DFT results

| compound | symmetry | functional | result | experimental value |
|---|---|---|---|---|
| Sr-Ca-Mg-Sn compound Sr2CaMgSn2 | #115 | r2SCAN | mass density 3.99 g/cm³; energy relative to the most stable decomposition products 25 meV per atom; cohesive energy 3.03 eV per atom | - |
| AgFe2GaTe4 | I-42m | r2SCAN+rVV10 | mass density 5.77 g/cm³; energy relative to the most stable decomposition products 86 meV per atom; cohesive energy 3.37 eV per atom | - |
| PdB | Cmcm | r2SCAN | mass density 9.34 g/cm³; cohesive energy 5.16 eV per atom; DOS at the Fermi level 0.353 per eV per atom | - |
| ZrTi3Hg5 | I4mm | r2SCAN+rVV10 | mass density 11.89 g/cm³; energy relative to the most stable decomposition products 16 meV per atom; cohesive energy 2.88 eV per atom; DOS at the Fermi level 0.61 per eV per atom | - |
| Cs3Sn2Br9 (cesium tin bromide) | #164 | r2SCAN+rVV10 | mass density 4.48 g/cm³; energy relative to the most stable decomposition products 8 meV per atom; cohesive energy 3.03 eV per atom | - |
| ThIr2PtB2 (thorium iridium platinum boride) | #65 | r2SCAN+rVV10 | mass density 16.43 g/cm³; energy relative to the most stable decomposition products 114 meV per atom; cohesive energy 7.40 eV per atom; DOS at the Fermi level 0.31 per eV per atom | - |
| Sr2PdTiO6 | R-3 | r2SCAN | mass density 5.63 g/cm³; energy relative to the most stable decomposition products 8 meV per atom; cohesive energy 5.47 eV per atom | - |
| KNO3 | #186 | r2SCAN | mass density 2.16 g/cm³; energy relative to the most stable decomposition products -140 meV per atom; cohesive energy 3.89 eV per atom | KNO3 (Pnma): cohesive energy = 1804.1 kJ/mol (enthalpy of atomisation at 298 K); KNO3 (orthorhombic, Pnma): density = 2.11 g/cm³ (298 K) |